Computed values

compound  system  functional  remark  result
a bilayer of GaSe-type Ga2SSe (S-Ga-Ga-Se from the bottom) on HfS2 with its upper layer shifted 5/12 of the cell's long diagonal from AbC CaaC stacking  sites lettered from the bottom, anions in capitals, strained to a common lattice, AbC AbbA is at 1/3  r2SCAN+rVV10  not checked against measurements  energy relative to AbC AbbA stacking 9.76 meV per unit cell; interlayer distance between facing atomic planes 3.151 angstrom; electrostatic potential offset between vacuum plateaus (top minus bottom) 237.6 mV
low quartz (SiO₂)  F interstitial paired with substitutional Mg on the Si site (Fᵢ–Mg(Si)), global-minimum configuration found for each charge state  r²SCAN  the supercell may bias an open shell's anisotropy; not checked against measurements  lowest eigenvalue of the elastic dipole tensor in charge state -2, with the Fermi level at the VBM (positive for lattice expansion) 1.5 eV; intermediate principal double-force moment of the defect (elastic dipole, positive = expansive), charge -2, Fermi level at the top of the valence band 5.6 eV; P1 in the -2 charge state for EF = Ev (elastic dipole principal values ordered P1 ≥ P2 ≥ P3, positive for dilatation of the crystal) 8.8 eV